Within HSE, t-ZrO<sub>2</sub>:Pr (P42/nmc) with 18.8% Pr on the cation sublattice and 4.69% charge-compensating V_O on the O sublattice (unstressed, disorder represented by a single Zr<sub>26</sub>Pr<sub>6</sub>O<sub>61</sub> quasirandom cell) (remark: the same calculation in r2SCAN+rVV10 missed its lab check; the tetragonal cell is distorted, and is tetragonal only on average; nearer to cubic than to tetragonal) is found to have a mean static dielectric constant at fixed strain of 31.1, a lowest principal low-frequency permittivity at constant strain, electronic plus ionic of 27.3, a second-largest principal static permittivity at constant strain of 30.0 and a highest principal static relative permittivity at constant strain of 35.9. a free-standing Hf<sub>0.5</sub>Zr<sub>0.5</sub>O<sub>2</sub> slab (parent phase: polar orthorhombic Pca21, orientation: (001), cation layers: 6) (polar axis c, Hf and Zr in alternate planes, 1×2 cell, with 2 × (OH⁻ added on the positive face and H⁺ added on the negative face), doped with 1 Y for Hf and 1 interstitial H per 53 Å² cell, dopants in the middle layers) was studied in PBEsol on r2SCAN+rVV10 geometries (remark: not checked against measurements), where its E<sub>sol</sub> relative to bixbyite Y<sub>2</sub>O<sub>3</sub> and H<sub>2</sub>O (taken up) and monoclinic HfO<sub>2</sub> (given off) equals -0.120 eV per Y. An O atom (bonded to 2 In and 1 Ga; to 2 In, 1 Ga and 1 Zn without the defect; 1.50 Å from the defect) at interstitial H (charge +1; as a hydroxyl; nearest metals Zn at 2.3 Å, Zn at 2.4 Å, Zn at 2.5 Å, Ga at 2.6 Å and In at 2.9 Å) in amorphous InGaZnO4 (cooled at 3 K/ps) was studied in r²SCAN (remark: such values missed their lab check; a learned potential made the glass; includes a lasting rearrangement of the glass), where its ¹⁷O quadrupolar coupling constant C_Q equals -3.46 MHz and its EFG asymmetry parameter η equals 0.64. The etch step F(g) → F (on its neighbour Si), with the surface's Si-Si parted (the first reaction of F• near the Ge-Si back bond of (*Ge)(*Si)(*SiF)GeF) on 2×1-reconstructed Si<sub>0.5</sub>Ge<sub>0.5</sub>(100) surface, one F per dimer atom (near the site: one Si atom starts bonded to Si at 2.34, Si at 2.37, Si at 2.37, Ge at 2.40 Å, 1.22 nm² cell) was studied in r2SCAN+rVV10 (remark: one random arrangement of the alloy; the etchant has already bound at the start; the saddle may be that of another motion), where its ZPVE correction to the energy barrier measured from the first point of the pathway equals -0.04 eV and its ZPE correction to the transition-state energy (vs. separated reactants) equals 0.01 eV. B substituting for Ga adjacent to Li substituting for Ga in wurtzite gallium mononitride (charge -1, spin 1/2, about C1 symmetry, nucleus: Li with 3 N at 1.95 to 1.96 Å, part of the defect, 2.56 Å from the atom with the most spin) was studied in HSE, where its contact hyperfine coupling to the lithium-7 nucleus equals -4.24 MHz, its ⁷Li dipolar hyperfine coupling T (A∥ = a<sub>iso</sub> + 2T) equals 2.16 MHz, its ⁷Li quadrupolar coupling constant C<sub>Q</sub> equals -0.41 MHz, its EFG asymmetry parameter η equals 0.03, its spin density integrated over the atom's Voronoi cell equals 0.017 electrons and its local p-channel spin population (PAW-sphere projection) equals 0.001 electrons. Within HSE, B substituting for Al adjacent to Be substituting for Al in wurtzite aluminium nitride (charge 0, spin 1/2, about C1 symmetry, nucleus: Al with 4 N at 1.88 to 1.93 Å, 4.3 Å from the atom with the most spin) (remark: the isotropic part lacks core polarization) is found to have a principal ²⁷Al hyperfine coupling of smallest magnitude of 9.03 MHz, a principal ²⁷Al hyperfine coupling of second-largest magnitude of 9.08 MHz and a principal ²⁷Al hyperfine coupling of largest magnitude of 17.2 MHz. Within rev-vdW-DF2, the surface reaction AlI<sub>3</sub>(ads) → AlI<sub>2</sub>(ads) + I(ads) on Al/Rh-terminated RhAl(110) initially covered with PF<sub>3</sub> at 3.0 per nm² (in-plane cell area 1.01 nm²) (remark: this method missed its lab check on clean surfaces' barriers; the layer rearranges into a higher form than its reference, and a lower one may exist; no saddle, as the path falls straight to the products) is found to have an apparent activation energy along the proposed path, relative to the reactant in the gas phase of -2.49 eV. Within HSE, Al_Zr in the TiN(001)/a-ZrO<sub>2</sub>/TiN(001) stack with 5.2 excess O per nm² (N = 8.6×10¹³ cm⁻², 2.5 Å from the electrode's outermost plane at interface 1, site with 1 N and 6 O bonds) (remark: one site in one model) is found to have a number of electrons donated to the metal gate by the defect, Bader partitioning of -0.39 and a Bader charge on Al of 2.57 e. The solute Cu on the (111) surface of Ir [Fm-3m] (unreconstructed, with the B step (close-packed, with a triangular microfacet), on the vicinal (332) surface with terraces 12.5 Å wide, one Cu per 8.1 Å of step, with Cu as an adatom on the terrace, in an hcp hollow) was studied in GGA-PBEsol (remark: not checked against measurements; on a coarse k-mesh), where its energy relative to the most stable adatom site on the terrace equals 0.03 eV. a shorted capacitor of wurtzite Al0.67Sc0.33N (0001) between Mo(110) electrodes (8 cation planes thick, ordered alloy with zigzag chains of the rarer cation, bcc Mo strained to fit the film, abrupt single-domain model, polarized from bottom to top, with one N moved from the film's outermost layer into the electrode at the top interface, one per 83 Å², neutral cell, planes counted from the interface that the polarization points away from) was studied in r2SCAN+rVV10 (remark: not checked against measurements), where its DOS(E<sub>F</sub>) of cation plane 7 equals 0.016 per eV per cation and its DOS(E<sub>F</sub>) of cation plane 8 equals 0.075 per eV per cation. cyclo[CCH<sub>2</sub>CH<sub>2</sub>CHCHCH<sub>2</sub>CHCH](ads) on Rh(100) was studied in RPBE//rev-vdW-DF2 (remark: the same calculation in rev-vdW-DF2 missed its lab check), where its formation energy w.r.t. CH<sub>4</sub>(g) + H<sub>2</sub>(g) equals 9.11 eV. Within HSE, Ta substituting for Hf adjacent to Y substituting for Hf in HfZrO<sub>4</sub> (hafnium zirconate) [Pc, monoclinic] (polar orthorhombic phase, Hf and Zr in alternate (001) planes, charge +1, spin 1/2, about C1 symmetry, nucleus: Hf with 7 O at 2.03 to 2.22 Å, 2.21 Å from the atom with the most spin) (remark: a lower, rearranged state exists) is found to have a spin density integrated over the atom's Voronoi cell of -0.018 electrons, a net s-electron spin within the atom's projector augmented-wave sphere of -0.001 electrons, a local p-channel spin population (PAW-sphere projection) of -0.001 electrons and an integrated d spin density inside the atomic PAW sphere of -0.017 electrons. Mg-substituted InSb (F-43m, 3.12% Mg occupancy on the In site, 4.5×10²⁰ cm⁻³) (periodically repeated neutral impurity, at the pure host's r2SCAN+rVV10 lattice constants, SOC not included) was studied in TASK on r2SCAN geometries (remark: the same calculation in HSE06 missed its lab check), where its increase in the optical absorption threshold energy equals 0.481 eV, its hole optical mass equals 0.374 m₀ and its bare plasma energy equals 1.29 eV. Within LAK ΔSCF on r2SCAN geometries, an N atom (bonded to 5 Ta at 2.02 to 2.46 Å; 3.5 Å from the defect's centre; in the electrode's outer plane) at Al on Hf's site (3.2 Å into the monoclinic HfO2(001) from the electrode's outer plane) in a stack of monoclinic HfO2(001) between TaN(001) electrodes (remark: atoms' shifts narrowly missed their lab check; one small model of the interface; the stack has a lower, rebuilt form; includes a wider rearrangement of the stack; atoms move off their sites) is found to have a N 1s XPS peak position in binding energy (E<sub>F</sub> = 0, calibrated to one measured peak) of 397.64 eV and a N 1s XPS chemical shift from the mean line of the electrode interior in the defect-free stack of 0.01 eV. Within r²SCAN, an O atom (bonded to 3 Ga; 3.63 Å from the defect) at interstitial H (charge -1; as a hydroxyl; nearest metals Ga at 2.4 Å, Ga at 2.5 Å, Ga at 2.6 Å, Ga at 2.6 Å and Ga at 2.9 Å) in am-Ga<sub>2</sub>O<sub>3</sub> (remark: not checked against measurements; a learned potential made the glass; metals trap two of the electrons; includes a lasting rearrangement of the glass; without the cell's charged background, about 0.2 eV higher per unit of positive charge; with the core hole its sign may differ) is found to have an initial-state O 1s core-level binding energy shift relative to the O average in the defect-free film of -0.34 eV and an initial-state O 1s core-level binding energy shift relative to the same atom in the defect-free structure of -0.14 eV. An O atom (bonded to 1 In and 2 Zn; 2.85 Å from the defect) at an O vacancy (charge 0; the missing O was bonded to 2 In, 1 Ga and 1 Zn; nearest metals In at 1.8 Å, Zn at 1.9 Å, In at 2.3 Å, Zn at 3.2 Å and Ga at 3.2 Å) in amorphous In-Ga-Zn oxide (In:Ga:Zn = 1:3:2) was studied in HSE06 on r2SCAN geometries (remark: such values missed their lab check; a learned potential made the glass; includes a lasting rearrangement of the glass), where its ¹⁷O quadrupolar coupling constant C_Q equals 4.38 MHz.